Computed values

UHf2S6 [C2/m] | r2SCAN+rVV10 | calculated layer band gap 0.00 eV
rhombohedral HgGa4As4Se [R3m], point defect F(Se) | r2SCAN+rVV10 with HSE06 band edges | transition level above valence band (+1/-1) 0.57 eV | transition level below conduction band (+1/-1) 0.42 eV
tetragonal scheelite bismuth orthovanadate [I41/a], point defect Vac(O) | HSE (remark: further charges may be stable) | transition level above valence band (+2/+1) 2.20 eV | transition level below conduction band (+2/+1) 1.09 eV
(010) triclinic C14H12CdN8S2 surface [P-1], H-terminated, with H and C beneath | r2SCAN+rVV10 | surface energy 0.11 J/m²
tetragonal ordered Hg0.75Cd0.25S [I-42m], point defect S(Hg), site 2a at 0 0 0, in the growth that favours it most | r2SCAN+rVV10 with HSE06 band edges (remark: further charges may be stable) | formation energy with Fermi level in mid gap 1.47 eV
rhombohedral Sr6YFe(BO3)6 [R-3], point defect V(B) (q = 0), B-rich | r2SCAN+U | formation energy 9.02 eV
orthorhombic monocalcium gallate (CaGa2O4) [Pna21], point defect Ca(Ga), site 4a at 0.15 0.24 0.35 | r2SCAN with HSE06 band edges | transition level above valence band (+3/+2) 0.94 eV | transition level below conduction band (+3/+2) 3.94 eV | transition level above valence band (0/-1) 1.82 eV | transition level below conduction band (0/-1) 3.05 eV
w-aluminium nitride, point defect In(Al), in the growth that favours it most | r2SCAN with HSE06 band edges | formation energy with Fermi level at valence band top (charge 0) 1.55 eV | formation energy with Fermi level at valence band top (charge -1) 7.50 eV | formation energy with Fermi level at valence band top (charge -2) 12.98 eV
cubic aluminium antimonide, point defect Mg(Al) | r2SCAN+rVV10 with HSE06 band edges | transition level above valence band (0/-1) 0.06 eV | transition level below conduction band (0/-1) 1.71 eV
cubic TaRuAs [F-43m], point defect N(As), in the growth that favours it most | r2SCAN with HSE06 band edges (remark: further charges may be stable) | formation energy with Fermi level in mid gap 6.17 eV
(001) orthorhombic Mn5Ga2B2 surface [Cmce], terminated by a half layer of MnGa2, with B beneath | r²SCAN | tensile surface stress averaged over directions 1.2 N/m
rhombohedral barium zirconium borate (BaZr(BO3)2) [R-3], point defect V(O), in the growth that favours it most | r2SCAN with HSE06 band edges (remark: further charges may be stable) | formation energy with Fermi level at valence band top (charge +2) -4.63 eV | formation energy with Fermi level at valence band top (charge +1) -1.27 eV | formation energy with Fermi level at valence band top (charge 0) 2.02 eV | formation energy with Fermi level at valence band top (charge -1) 7.22 eV | formation energy with Fermi level at valence band top (charge -2) 12.95 eV